Relaxed structures from a DFT study of interstitial H in amorphous In-Sn oxide (In:Sn = 5:1)

They can include metastable forms and reference structures, such as a clean host or a free molecule. Learned potentials proposed many of the starting structures, and made any amorphous part.

A periodic cell (HIn50O95Sn10, charge +1), relaxed in r2SCAN:
156
Lattice="12.5885 0 0 0 12.5885 0 0 0 12.5885" pbc="T T T"
O 8.684 5.441 0.04
In 1.426 6.693 0.026
O 3.395 8.042 0.05
In 7.789 7.461 0.109
In 4.429 6.138 0.32
In 6.959 4.249 0.364
O 2.372 2.605 0.634
In 0.288 3.378 0.564
O 10.743 3.734 0.59
O 0.783 9.401 0.927
O 3.781 11.492 0.917
O 6.807 0.138 0.996
O 6.361 6.161 1.002
In 11.253 9.016 1.005
O 4.671 3.998 1.09
O 12.212 6.886 1.077
In 4.488 9.441 1.147
O 10.188 10.942 1.07
In 7.999 10.688 1.418
In 1.864 0.642 1.547
O 9.507 1.597 1.722
O 2.704 5.975 1.687
In 11.081 0.105 1.777
O 12.54 1.622 1.83
O 8.175 8.503 1.94
In 5.094 12.215 2.342
In 2.962 3.778 2.384
O 10.31 5.721 2.391
O 6.006 10.258 2.399
O 7.491 3.709 2.503
In 9.66 3.71 2.475
O 0.7 4.32 2.512
In 7.641 1.343 2.724
In 1.368 9.721 2.858
O 1.258 11.797 2.862
O 3.384 9.128 2.957
O 5.183 7.099 3.092
O 11.198 8.71 3.097
O 8.125 11.862 3.12
In 12.303 6.16 3.152
O 2.319 1.893 3.336
In 6.136 5.238 3.371
O 5.691 1.188 3.526
In 3.174 6.97 3.516
In 9.517 7.383 3.459
In 6.706 8.437 3.501
O 11.167 11.961 3.708
In 0.35 2.645 3.828
O 1.12 7.547 3.843
O 4.078 4.596 3.907
O 10.814 2.925 4.021
O 7.691 6.573 4.174
O 3.854 11.925 4.402
O 8.728 9.116 4.526
In 10.623 10.153 4.586
O 8.411 1.488 4.734
In 1.769 12.415 4.839
In 7.528 11.081 4.888
In 10.396 0.766 5.036
O 10.823 6.285 5.006
In 3.908 9.868 5
O 1.703 10.206 4.958
O 5.998 9.517 5.161
O 0.111 1.093 5.265
O 0.262 4.213 5.392
In 5.026 0.726 5.507
O 3.295 7.77 5.538
O 8.62 4.252 5.735
O 5.768 5.335 5.666
O 9.378 11.535 5.691
In 4.459 3.723 5.839
In 10.735 4.165 5.805
In 1.179 8.447 5.891
O 3.464 1.958 6.236
In 7.641 6.075 6.242
H 8.489 9.108 6.16
O 11.658 9.124 6.153
O 6.307 11.912 6.384
Sn 8.137 2.423 6.47
O 6.118 2.356 6.587
O 10.37 2.143 6.741
O 3.013 4.928 6.806
In 4.362 6.615 6.921
In 10.996 7.236 6.909
O 0.572 6.717 6.96
Sn 1.063 4.683 7.138
O 8.272 9.38 7.087
O 1.727 12.385 7.131
O 4.057 10.025 7.153
In 12.487 1.033 7.364
O 6.28 7.415 7.385
In 6.137 9.611 7.422
O 11.241 11.919 7.354
O 9.185 6.438 7.646
O 8.325 0.704 7.776
In 9.13 11.248 7.762
O 1.06 2.799 7.964
O 11.366 4.703 7.966
O 1.399 9.476 7.964
O 4.235 0.003 8.291
In 2.952 1.744 8.317
O 8.384 3.346 8.346
In 11.995 10.263 8.294
Sn 2.779 11.087 8.301
In 6.302 0.154 8.405
O 5.15 5.08 8.489
O 3.185 7.129 8.762
O 11.587 8.162 8.782
O 7.22 10.915 8.888
In 1.014 7.447 8.958
In 9.684 1.682 9.064
Sn 9.536 5.008 9.119
O 1.348 5.242 9.157
O 11.739 1.31 9.301
In 6.457 3.676 9.427
O 10.039 10.376 9.44
In 6.505 6.981 9.479
O 5.508 8.985 9.494
Sn 3.495 5.264 9.687
O 6.361 1.651 9.807
O 3.483 3.208 9.828
O 2.267 0.522 9.89
In 12.42 3.874 9.915
O 7.695 5.346 9.851
O 0.259 11.297 9.957
O 10.279 3.404 10.29
O 2.998 10.41 10.303
O 10.509 6.188 10.438
In 10.144 8.329 10.382
O 7.962 8.201 10.539
In 3.734 8.403 10.53
Sn 6.79 10.006 10.726
Sn 0.395 0.577 10.772
O 8.882 0.607 10.806
O 4.851 6.593 10.769
O 1.451 8.03 10.903
O 5.713 11.749 10.988
O 0.564 2.506 11.264
O 5.6 4.05 11.298
In 10.122 11.387 11.367
In 3.607 12.213 11.403
O 11.444 9.645 11.55
In 0.96 10.083 11.536
Sn 6.69 0.855 11.67
O 2.881 5.108 11.659
O 12.587 5.109 11.832
Sn 3.878 3.162 11.917
O 8.235 10.656 11.924
O 11.296 0.458 12.084
O 4.656 1.333 12.093
In 9.785 2.123 12.142
O 7.721 2.482 12.268
O 1.501 12.219 12.27
O 6.055 8.969 12.351
O 9.932 7.744 12.529
Sn 10.675 5.787 12.551

A periodic cell (HIn50O95Sn10, charge +1), relaxed in HSE06:
156
Lattice="12.5885 0 0 0 12.5885 0 0 0 12.5885" pbc="T T T"
O 3.416 8.013 0.036
In 7.798 7.468 0.11
In 4.43 6.119 0.308
In 6.954 4.265 0.366
O 2.367 2.644 0.646
In 0.278 3.408 0.583
O 10.73 3.752 0.584
O 6.351 6.185 0.948
O 0.769 9.451 0.938
O 3.83 11.455 0.86
O 6.862 0.162 0.967
O 12.239 6.89 1.043
In 11.262 9.006 1.006
O 4.668 4.005 1.053
In 4.517 9.442 1.087
O 10.201 10.935 1.085
In 8.036 10.653 1.436
In 1.818 0.708 1.553
O 9.509 1.603 1.714
O 2.741 5.957 1.736
In 11.061 0.113 1.784
O 12.503 1.643 1.831
O 8.154 8.478 1.955
In 5.175 12.2 2.218
In 3.02 3.775 2.425
O 10.309 5.739 2.371
O 6.021 10.229 2.357
O 7.529 3.719 2.492
In 9.678 3.722 2.468
O 0.685 4.346 2.522
In 7.673 1.33 2.736
In 1.415 9.801 2.826
O 3.417 9.181 2.921
O 1.289 11.849 2.869
In 12.297 6.194 3.113
O 11.145 8.688 3.079
O 8.099 11.839 3.123
O 5.18 7.014 3.157
O 2.275 1.938 3.332
O 5.718 1.103 3.476
In 6.163 5.17 3.463
In 3.157 7.107 3.459
In 9.497 7.366 3.468
In 6.677 8.407 3.503
O 11.152 11.951 3.707
In 0.335 2.67 3.84
O 1.107 7.587 3.808
O 4.352 4.199 3.922
O 10.811 2.947 4.016
O 7.689 6.564 4.207
O 8.712 9.109 4.531
O 3.806 11.959 4.482
In 10.602 10.135 4.569
O 8.442 1.486 4.734
O 1.697 10.209 4.933
In 7.521 11.075 4.9
In 1.753 12.413 4.864
O 10.833 6.282 4.995
In 3.907 9.917 5.019
In 10.407 0.74 5.056
O 5.987 9.525 5.144
O 0.115 1.091 5.281
In 5.036 0.77 5.447
O 0.229 4.183 5.43
O 3.284 7.823 5.51
O 5.761 5.393 5.722
O 9.375 11.516 5.695
In 10.724 4.171 5.801
O 8.616 4.253 5.776
In 1.157 8.452 5.857
In 4.528 3.737 5.997
O 11.654 9.115 6.123
H 8.459 9.12 6.154
In 7.637 6.083 6.279
O 3.545 1.962 6.362
O 6.28 11.94 6.364
Sn 8.181 2.406 6.479
O 6.178 2.331 6.569
O 2.953 5.01 6.61
O 10.367 2.136 6.723
In 4.323 6.641 6.899
In 11.008 7.244 6.892
O 0.564 6.726 6.957
Sn 1.075 4.682 7.128
O 8.233 9.4 7.075
O 4.066 10.025 7.163
O 1.735 12.38 7.177
In 12.493 1.03 7.382
O 6.236 7.411 7.44
In 6.124 9.611 7.437
O 11.254 11.909 7.358
O 9.212 6.442 7.624
O 8.348 0.689 7.789
In 9.132 11.243 7.766
O 1.067 2.803 7.97
O 11.351 4.685 7.992
O 1.396 9.485 7.96
In 12.005 10.278 8.322
Sn 2.789 11.062 8.309
In 6.294 0.164 8.37
In 2.943 1.713 8.377
O 8.402 3.321 8.361
O 5 4.863 8.382
O 4.223 12.543 8.453
O 3.181 7.106 8.749
O 11.595 8.178 8.776
In 1.019 7.453 8.941
O 7.203 10.926 8.884
In 9.678 1.677 9.093
Sn 9.537 5 9.102
O 1.357 5.236 9.134
O 11.732 1.298 9.307
In 6.444 3.676 9.41
O 10.039 10.387 9.444
In 6.534 7.053 9.512
O 5.502 9.015 9.525
Sn 3.489 5.241 9.691
O 7.657 5.365 9.719
O 6.361 1.649 9.784
O 3.39 3.198 9.91
In 12.418 3.858 9.902
O 2.233 0.556 9.954
O 0.247 11.304 9.993
O 10.273 3.408 10.294
O 2.982 10.4 10.308
O 10.466 6.197 10.429
In 10.158 8.334 10.382
O 7.984 8.233 10.539
In 3.728 8.384 10.516
O 4.855 6.564 10.695
Sn 6.798 10.037 10.735
Sn 0.377 0.583 10.808
O 8.872 0.614 10.825
O 1.457 8.027 10.893
O 5.738 11.759 11.028
O 0.487 2.508 11.298
O 5.593 4.044 11.277
In 10.117 11.38 11.379
In 3.611 12.221 11.378
In 0.956 10.085 11.542
O 11.438 9.64 11.554
Sn 6.702 0.878 11.651
O 2.875 5.159 11.664
O 12.563 5.111 11.814
Sn 3.881 3.151 11.928
O 8.249 10.636 11.943
O 11.27 0.447 12.09
O 4.665 1.331 12.093
In 9.777 2.135 12.147
O 7.718 2.511 12.244
O 6.07 8.953 12.318
O 1.5 12.242 12.301
Sn 10.66 5.789 12.529
O 9.941 7.74 12.533
O 8.671 5.455 12.584
In 1.434 6.649 12.579

A periodic cell (In50O95Sn10), relaxed in r2SCAN:
155
Lattice="12.5885 0 0 0 12.5885 0 0 0 12.5885" pbc="T T T"
O 8.668 5.597 0.037
In 7.801 7.594 0.036
O 3.366 8.03 0.037
In 4.382 6.097 0.249
Sn 10.65 5.872 0.293
In 1.338 7.064 0.266
In 6.952 4.386 0.421
O 2.324 2.572 0.488
In 0.277 3.345 0.529
O 10.694 3.723 0.528
O 0.919 9.274 0.849
O 3.699 11.647 0.935
O 6.311 6.387 0.974
In 11.307 9.172 1.017
In 4.315 9.573 1.018
O 6.859 0.134 1.073
O 4.642 4.021 1.075
O 10.173 11.034 1.116
O 12.133 7.025 1.405
In 1.917 0.513 1.471
In 8.011 10.751 1.505
O 2.655 5.992 1.601
O 0.007 1.582 1.786
O 9.483 1.553 1.757
In 11.105 0.149 1.856
O 8.266 8.55 1.968
O 5.941 10.156 2.215
In 2.922 3.753 2.263
O 10.25 5.694 2.406
In 5.144 12.19 2.358
In 9.722 3.613 2.451
O 7.59 3.719 2.459
O 0.629 4.23 2.464
In 7.615 1.336 2.756
O 1.204 11.681 2.819
O 3.419 8.949 2.902
In 1.236 9.569 2.93
In 6.462 8.203 3.094
O 11.476 9.152 3.145
O 2.422 1.823 3.187
In 12.409 5.987 3.342
O 7.833 11.803 3.304
In 9.745 7.578 3.446
O 5.622 1.303 3.465
O 5.28 6.558 3.498
In 3.201 6.796 3.533
In 0.402 2.55 3.794
In 6.816 5.115 3.814
O 10.978 12.193 3.833
O 1.173 7.489 3.896
O 10.831 2.816 4.001
O 3.139 4.708 4.074
O 7.837 6.874 4.223
O 4.014 11.815 4.302
In 1.958 12.365 4.746
O 8.113 1.66 4.848
O 9.169 9.053 4.8
O 10.929 6.322 4.905
O 6.071 9.243 4.923
In 3.998 9.755 4.913
In 10.898 10.406 4.94
O 1.824 10.168 4.956
In 7.612 10.72 5.046
In 10.049 0.881 5.149
O 0.434 1.061 5.187
O 0.242 4.249 5.313
O 8.628 4.417 5.269
In 5.203 0.655 5.426
O 5.92 4.154 5.419
O 3.351 7.704 5.548
In 3.916 3.593 5.565
In 10.672 4.145 5.687
O 9.288 11.61 5.834
In 1.298 8.403 5.933
O 3.49 1.694 6.127
Sn 7.502 3.046 6.174
In 7.931 7.696 6.154
O 11.827 8.984 6.205
O 6.242 11.753 6.442
O 10.685 2.147 6.71
In 11.122 7.118 6.895
O 11.583 11.644 6.85
O 6.027 1.98 7.004
O 3.003 4.831 7.009
O 0.666 6.647 6.977
In 4.29 6.599 6.996
O 7.923 9.557 7.05
O 3.956 10.044 7.09
In 12.563 0.918 7.214
Sn 0.973 4.589 7.158
O 1.891 12.408 7.221
O 6.142 7.517 7.314
O 9.162 6.725 7.588
In 5.933 9.817 7.606
O 11.199 4.882 7.706
O 1.134 2.685 7.776
In 8.999 11.197 7.881
O 8.457 0.599 7.953
O 8.28 3.523 8.012
O 1.452 9.348 7.978
In 2.971 1.637 8.274
In 12.04 10.236 8.257
In 6.36 0.323 8.373
Sn 2.689 10.988 8.376
O 5.218 5.225 8.454
In 9.815 1.875 8.673
O 3.13 7.082 8.781
O 11.605 8.159 8.813
O 4.217 12.447 8.774
Sn 9.406 5.122 8.915
In 0.996 7.405 8.992
O 11.647 0.928 9.14
O 7.131 11.026 9.06
O 1.202 5.19 9.18
In 6.383 3.686 9.42
In 6.464 6.984 9.419
O 10.125 10.413 9.417
O 5.471 8.985 9.53
O 3.764 3.191 9.645
Sn 3.484 5.209 9.621
O 0.625 11.324 9.689
O 7.667 5.354 9.824
O 6.444 1.699 9.899
O 2.252 0.966 10.142
O 10.13 3.415 10.057
In 12.117 4.413 10.224
O 10.596 6.06 10.298
In 10.194 8.321 10.376
O 3.045 10.39 10.396
O 7.985 8.188 10.47
In 3.71 8.364 10.55
Sn 0.335 0.682 10.699
O 4.814 6.575 10.738
Sn 6.749 10.034 10.798
O 1.414 8.057 10.91
O 8.716 0.493 11.087
O 0.15 2.671 11.156
In 3.681 12.337 11.206
O 5.64 4.12 11.334
O 5.748 11.732 11.27
In 10.035 11.425 11.416
O 2.889 4.965 11.549
O 11.493 9.807 11.544
In 1.01 10.171 11.468
Sn 6.755 0.896 11.748
Sn 3.907 3.154 11.85
O 11.273 0.491 12.013
In 9.748 2.122 12.036
O 8.295 10.367 12.029
O 4.712 1.369 12.123
O 12.553 5.349 12.109
O 1.383 12.2 12.191
O 5.937 8.927 12.283
O 7.722 2.578 12.384
O 10.049 7.813 12.482

A periodic cell (In50O95Sn10), relaxed in HSE06:
155
Lattice="12.5885 0 0 0 12.5885 0 0 0 12.5885" pbc="T T T"
O 8.686 5.593 0.015
In 7.813 7.586 0.045
O 3.371 8.058 0.03
In 4.373 6.108 0.242
In 1.332 7.074 0.269
In 6.959 4.388 0.397
Sn 10.645 5.856 0.354
O 2.301 2.587 0.46
In 0.248 3.317 0.525
O 10.671 3.694 0.549
O 6.314 6.354 0.893
O 0.894 9.262 0.851
In 11.291 9.165 1.027
In 4.331 9.579 1.028
O 3.695 11.642 0.953
O 6.824 0.139 1.102
O 4.611 4.025 1.051
O 10.175 11.04 1.123
O 12.147 6.999 1.424
In 1.893 0.503 1.457
In 8.001 10.748 1.512
O 2.656 6.024 1.593
O 9.461 1.542 1.779
O 12.574 1.55 1.777
In 11.069 0.146 1.892
O 8.258 8.539 1.977
In 2.905 3.756 2.237
O 5.939 10.177 2.238
O 10.23 5.687 2.417
In 5.112 12.193 2.374
In 9.697 3.602 2.471
O 7.581 3.745 2.45
O 0.631 4.221 2.451
In 7.616 1.289 2.782
O 1.216 11.646 2.801
O 3.428 8.954 2.905
In 1.255 9.54 2.917
O 2.413 1.829 3.127
In 6.488 8.248 3.133
O 11.438 9.124 3.14
In 12.433 5.984 3.34
O 7.903 11.773 3.317
O 5.309 6.593 3.427
O 5.646 1.244 3.512
In 3.227 6.8 3.525
In 9.75 7.576 3.481
In 0.415 2.544 3.779
In 6.818 5.14 3.794
O 1.197 7.483 3.892
O 10.993 12.175 3.86
O 10.859 2.814 3.978
O 3.198 4.711 4.032
O 7.831 6.886 4.259
O 3.989 11.816 4.34
In 1.924 12.3 4.718
O 8.156 1.66 4.839
O 9.16 9.056 4.825
O 10.96 6.323 4.882
O 6.075 9.275 4.936
In 4.001 9.752 4.922
O 1.827 10.139 4.943
In 10.895 10.39 4.96
In 7.624 10.742 5.079
In 10.055 0.853 5.16
O 0.495 1.066 5.171
O 8.66 4.394 5.217
O 0.263 4.25 5.308
O 5.946 4.152 5.388
In 5.175 0.652 5.468
O 3.366 7.703 5.548
In 3.934 3.642 5.569
In 10.695 4.137 5.653
In 1.299 8.394 5.932
O 9.307 11.599 5.893
Sn 7.523 3.056 6.136
O 3.539 1.764 6.175
In 7.914 7.715 6.179
O 11.835 8.959 6.184
O 6.248 11.765 6.461
O 10.714 2.13 6.674
O 11.67 11.62 6.804
In 11.133 7.11 6.881
O 6.093 1.971 6.986
O 2.99 4.874 6.976
In 4.268 6.631 7.039
O 0.669 6.654 6.985
O 7.896 9.568 7.071
O 3.967 10.04 7.098
In 0.012 0.912 7.186
Sn 0.973 4.596 7.156
O 1.919 12.41 7.228
O 6.13 7.519 7.348
O 9.176 6.725 7.541
O 11.191 4.878 7.644
In 5.926 9.837 7.643
O 1.149 2.694 7.745
In 8.968 11.182 7.929
O 8.493 0.583 8.043
O 8.309 3.53 7.962
O 1.458 9.363 7.976
In 2.964 1.647 8.281
In 12.043 10.249 8.257
In 6.384 0.348 8.385
Sn 2.706 10.992 8.366
O 5.188 5.208 8.464
In 9.867 1.902 8.622
O 3.108 7.078 8.806
O 11.608 8.186 8.805
O 4.229 12.457 8.767
Sn 9.413 5.123 8.861
In 0.979 7.412 8.998
O 11.682 0.951 9.095
O 7.107 11.031 9.09
O 1.167 5.195 9.173
In 6.396 3.695 9.421
In 6.46 6.995 9.446
O 10.124 10.413 9.428
Sn 3.486 5.217 9.641
O 5.469 8.995 9.562
O 3.7 3.202 9.672
O 0.569 11.317 9.722
O 7.668 5.36 9.752
O 6.447 1.715 9.91
O 10.131 3.424 10.017
O 2.229 0.927 10.112
In 12.097 4.42 10.238
O 10.598 6.072 10.202
In 10.205 8.301 10.381
O 3.027 10.4 10.369
O 7.986 8.188 10.492
In 3.693 8.376 10.553
Sn 0.319 0.679 10.683
O 4.805 6.592 10.729
Sn 6.741 10.041 10.83
O 1.401 8.062 10.917
O 8.675 0.462 11.179
O 0.131 2.667 11.151
In 3.674 12.342 11.179
O 5.629 4.118 11.317
O 5.734 11.734 11.291
In 10.023 11.413 11.432
In 0.981 10.176 11.473
O 2.89 4.995 11.551
O 11.469 9.793 11.563
Sn 6.73 0.899 11.77
Sn 3.893 3.167 11.847
O 11.252 0.49 11.963
In 9.723 2.101 12.05
O 4.687 1.376 12.092
O 12.497 5.34 12.117
O 8.288 10.359 12.05
O 1.376 12.202 12.182
O 5.954 8.942 12.318
O 7.705 2.576 12.387
O 10.069 7.786 12.49

A periodic cell (HIn50O95Sn10, charge +1), relaxed in r2SCAN:
156
Lattice="12.5885 0 0 0 12.5885 0 0 0 12.5885" pbc="T T T"
O 3.382 8.084 0.028
In 7.103 4.374 0.249
Sn 10.705 5.919 0.259
In 1.304 7.188 0.278
In 4.419 6.205 0.361
O 2.382 2.538 0.633
In 0.286 3.385 0.573
O 10.738 3.751 0.563
O 6.445 6.268 0.737
O 0.952 9.366 0.846
O 3.706 11.709 0.828
O 6.922 0.162 1.033
In 4.328 9.631 0.987
In 11.319 9.25 1.062
O 4.65 4.127 1.164
O 10.173 11.119 1.175
In 1.924 0.524 1.339
O 12.078 7.137 1.432
In 8.018 10.81 1.476
O 2.545 6.1 1.585
O 9.471 1.613 1.765
In 11.069 0.265 1.881
O 0.081 1.614 1.88
O 8.253 8.526 1.943
O 5.953 10.275 2.181
In 2.829 4.023 2.259
In 5.119 12.264 2.288
O 7.499 3.776 2.398
O 10.226 5.69 2.357
In 9.649 3.656 2.473
O 0.601 4.343 2.476
In 7.617 1.382 2.736
O 5.043 6.915 2.679
O 3.344 9.177 2.882
In 1.291 9.874 2.931
In 6.445 8.328 3.033
O 1.518 11.978 2.961
O 11.769 9.637 3.11
O 7.926 11.827 3.329
O 5.62 1.368 3.377
In 6.028 5.089 3.35
In 12.341 6.092 3.353
In 3.115 7.036 3.466
In 9.356 7.193 3.471
O 2.499 2.489 3.686
In 0.359 2.659 3.867
O 3.778 5.012 3.884
O 1.117 7.562 3.925
O 10.822 2.939 3.993
O 11.048 12.425 4.016
O 7.388 6.688 4.165
O 4.14 11.884 4.303
H 11.926 0.206 4.406
O 9.115 8.824 4.697
O 8.048 1.746 4.856
O 10.866 6.34 4.89
O 5.984 9.213 4.887
In 3.966 9.85 4.935
In 10.875 10.281 4.872
O 1.833 10.284 5.026
In 7.544 10.601 4.973
In 2.174 12.534 4.983
O 0.396 1.004 5.145
O 5.813 4.067 5.208
In 3.697 3.435 5.254
O 0.235 4.293 5.345
In 5.387 0.722 5.375
O 8.696 4.596 5.471
O 3.378 7.749 5.52
In 9.729 0.742 5.556
In 10.677 4.1 5.753
O 9.281 11.328 5.752
In 1.297 8.452 5.916
O 3.553 1.547 6.124
Sn 7.431 3.242 6.104
In 7.831 7.471 6.132
O 11.804 9 6.233
O 6.301 11.729 6.394
O 10.678 2.131 6.789
O 2.962 4.744 6.752
In 4.215 6.465 6.934
In 11.109 7.105 6.898
O 11.48 11.707 6.872
O 6.095 2.011 6.997
O 0.674 6.667 6.968
O 7.866 9.402 6.969
O 3.957 10.118 7.106
In 12.519 0.946 7.237
Sn 0.979 4.6 7.177
O 6.053 7.433 7.293
O 1.855 12.438 7.255
O 9.151 6.712 7.617
In 5.908 9.733 7.582
O 8.572 0.47 7.707
O 1.151 2.669 7.746
O 11.245 4.89 7.747
In 8.97 11.002 7.842
O 8.264 3.474 8.037
O 1.461 9.353 7.96
In 12.044 10.253 8.218
In 6.412 0.286 8.281
In 2.997 1.664 8.284
Sn 2.659 11.008 8.404
O 5.164 5.18 8.455
In 9.704 1.773 8.784
O 3.134 7.032 8.766
O 11.623 8.165 8.809
O 4.232 12.464 8.794
Sn 9.394 5.089 8.924
In 1.012 7.411 8.969
O 7.14 10.978 9
O 11.629 0.934 9.197
O 1.252 5.175 9.189
In 6.343 3.63 9.352
In 6.429 6.943 9.412
O 10.141 10.386 9.404
O 5.484 8.953 9.534
O 0.669 11.327 9.635
O 3.772 3.176 9.672
Sn 3.499 5.198 9.719
O 6.523 1.637 9.821
O 7.634 5.324 9.814
O 10.153 3.401 10.06
O 2.268 0.961 10.169
In 12.133 4.44 10.224
O 10.614 6.055 10.283
O 7.997 8.197 10.442
In 10.224 8.337 10.367
O 3.074 10.405 10.406
In 3.702 8.36 10.529
Sn 0.345 0.721 10.707
O 4.791 6.559 10.77
Sn 6.796 10.004 10.777
O 8.834 0.57 10.859
O 1.424 8.081 10.89
In 3.807 12.367 11.092
O 0.194 2.713 11.199
O 5.838 11.731 11.233
O 5.679 4.037 11.309
In 1.019 10.194 11.441
In 10.081 11.481 11.386
O 2.919 4.912 11.642
O 11.501 9.877 11.565
Sn 6.843 0.886 11.681
Sn 3.971 3.163 11.948
In 9.845 2.193 11.984
O 8.336 10.454 11.994
O 11.272 0.563 12.085
O 4.792 1.374 12.11
O 0.001 5.411 12.12
O 1.244 12.195 12.194
O 7.822 2.542 12.302
O 5.991 8.951 12.308
O 8.788 5.598 12.503
O 10.075 7.875 12.468
In 7.862 7.593 12.577

A periodic cell (HIn50O95Sn10, charge +1), relaxed in HSE06:
156
Lattice="12.5885 0 0 0 12.5885 0 0 0 12.5885" pbc="T T T"
O 3.388 8.099 0.017
In 7.088 4.388 0.264
Sn 10.689 5.918 0.309
In 4.406 6.206 0.339
In 1.298 7.201 0.284
O 2.374 2.53 0.629
In 0.257 3.365 0.589
O 10.714 3.736 0.572
O 6.421 6.287 0.662
O 0.945 9.361 0.832
O 3.71 11.711 0.84
In 4.331 9.636 0.988
O 6.911 0.15 1.057
O 4.62 4.126 1.124
In 11.323 9.253 1.055
O 10.178 11.131 1.177
In 1.911 0.51 1.309
O 12.08 7.134 1.446
In 8.011 10.786 1.473
O 2.558 6.123 1.579
O 9.451 1.61 1.803
In 11.047 0.278 1.897
O 0.078 1.592 1.879
O 8.243 8.504 1.951
In 2.838 4.035 2.247
O 5.946 10.277 2.192
In 5.106 12.252 2.299
O 7.484 3.844 2.398
O 10.202 5.691 2.358
In 9.612 3.654 2.485
O 0.621 4.348 2.458
O 5.082 6.907 2.694
In 7.658 1.272 2.797
O 3.35 9.168 2.88
In 1.302 9.867 2.912
O 1.54 11.962 2.934
In 6.451 8.339 3.046
O 11.783 9.638 3.091
In 12.357 6.088 3.343
O 7.985 11.751 3.337
O 5.676 1.284 3.434
In 6.053 5.102 3.408
In 3.143 7.034 3.463
In 9.341 7.157 3.511
O 2.513 2.536 3.692
In 0.388 2.667 3.865
O 10.883 3.002 3.937
O 3.813 5.013 3.869
O 1.143 7.534 3.926
O 11.045 12.406 4.025
O 7.383 6.703 4.216
O 4.109 11.876 4.339
H 11.918 0.18 4.397
O 9.105 8.809 4.702
In 10.845 10.23 4.835
O 8.149 1.712 4.862
O 10.891 6.348 4.864
O 5.982 9.23 4.881
In 3.961 9.836 4.947
O 1.83 10.257 5.005
In 7.537 10.608 5.009
In 2.141 12.48 4.968
O 0.415 1.002 5.124
O 5.834 4.024 5.212
In 3.696 3.462 5.26
In 5.332 0.7 5.424
O 0.252 4.288 5.357
O 8.719 4.532 5.397
O 3.381 7.749 5.524
In 9.771 0.668 5.622
In 10.695 4.089 5.717
O 9.297 11.27 5.795
In 1.288 8.44 5.902
Sn 7.466 3.201 6.071
O 3.565 1.601 6.16
In 7.795 7.506 6.155
O 11.8 9.004 6.216
O 6.306 11.733 6.419
O 2.95 4.781 6.735
O 10.711 2.123 6.759
In 11.111 7.107 6.875
O 11.499 11.745 6.879
O 6.155 1.973 6.975
In 4.192 6.487 6.967
O 0.662 6.675 6.972
O 7.822 9.415 6.991
O 3.948 10.126 7.117
In 12.561 0.956 7.223
Sn 0.979 4.609 7.18
O 1.874 12.43 7.233
O 6.029 7.438 7.328
O 9.154 6.709 7.552
In 5.883 9.761 7.622
O 1.17 2.679 7.728
O 11.216 4.89 7.691
O 8.621 0.455 7.753
O 1.452 9.354 7.941
In 8.948 10.979 7.88
O 8.29 3.48 7.996
In 12.036 10.265 8.198
In 6.448 0.308 8.301
In 2.994 1.673 8.292
Sn 2.637 11.009 8.402
O 5.139 5.159 8.466
In 9.77 1.817 8.725
O 3.108 7.021 8.783
O 11.614 8.187 8.796
O 4.233 12.473 8.788
Sn 9.403 5.1 8.866
In 0.991 7.422 8.968
O 7.127 10.987 9.022
O 11.667 0.971 9.18
O 1.207 5.183 9.182
In 6.371 3.651 9.363
In 6.42 6.958 9.434
O 10.14 10.387 9.414
O 5.48 8.969 9.562
O 0.665 11.315 9.615
O 3.715 3.183 9.702
Sn 3.5 5.2 9.727
O 7.643 5.343 9.741
O 6.534 1.66 9.832
O 10.15 3.404 10.041
O 2.252 0.93 10.15
O 10.606 6.061 10.205
In 12.114 4.46 10.254
In 10.229 8.334 10.368
O 3.066 10.415 10.387
O 7.992 8.204 10.453
In 3.685 8.369 10.527
Sn 0.337 0.742 10.709
O 4.778 6.575 10.751
Sn 6.793 10.014 10.8
O 8.793 0.545 10.945
O 1.414 8.087 10.89
In 3.835 12.378 11.038
O 0.195 2.73 11.209
O 5.849 11.748 11.24
O 5.675 4.042 11.301
In 1 10.203 11.425
In 10.069 11.483 11.415
O 2.922 4.931 11.635
O 11.49 9.886 11.572
Sn 6.838 0.901 11.707
Sn 3.961 3.172 11.939
In 9.819 2.202 11.964
O 8.339 10.429 12.01
O 11.252 0.588 12.054
O 4.781 1.383 12.078
O 12.539 5.421 12.134
O 1.202 12.194 12.183
O 7.809 2.559 12.32
O 5.997 8.982 12.326
O 8.787 5.608 12.496
O 10.093 7.866 12.463
In 7.869 7.597 12.578
